Compound  Symmetry  Functional  Average volume per atom [Å3/atom]
SnBi2Te4  F222  PET-OMAD-S (machine-learned potential)  34
Al7Ga6Mn4Ge4  F-43m  PBE  16